Computed values

CsB₃S₅ (P1, triclinic)
functional: PBEsol
energy of formation: -0.67 eV per atom